Crystal  Space group  Case  expt.  Functional  Result
Al5Sb3Se3  Pmm2  +2.4% uniaxial strain along [010]  -  r2SCAN+D4  calculated minimum direct energy gap 1.178 eV
Li2SiO3  Cmc2_1  -  -  HSE06@PBE  calculated minimum direct energy gap 7.409 eV
C5H12O4  I-4  at 2 GPa  -  r2SCAN+D3(BJ)  calculated minimum direct energy gap 5.908 eV
R-Nb2O5  C2/m  +1% biaxial strain parallel to (010)  unstrained Nb2O5 (orthorhombic, Pbam): band gap = 3.5 eV  PBEsol  calculated minimum direct energy gap 2.822 eV
FeSbSe  P21/c  -  -  r2SCAN  calculated minimum direct energy gap 0.759 eV
lutetium niobium vanadium oxide Lu2NbVO8  I-4m2  -  -  PBEsol  calculated minimum direct energy gap 3.312 eV
CaPbTl2Se2I2  R3m  -  -  LDA  calculated minimum direct energy gap 1.323 eV
Al2PAs  Pmn2_1  uniaxial [010] strain of -1.2%  -  HSE06  calculated minimum direct energy gap 2.282 eV; harmonic mean of the directional hole effective masses 0.403 m_e
ruthenium oxide RuO4  C2/c  +2% biaxial strain parallel to (001)  -  r2SCAN+D3(BJ)  calculated minimum direct energy gap 2.663 eV
cesium silver gold sulfide Cs6AgAuS2  P-6m2  -  -  HSE06  calculated minimum direct energy gap 2.348 eV
barium lead niobium oxide Ba3Pb2Nb4O15  P3m1  -  -  r2SCAN  calculated minimum direct energy gap 3.201 eV
Zn3Se2Te  P31m  -  -  LDA  calculated minimum direct energy gap 0.865 eV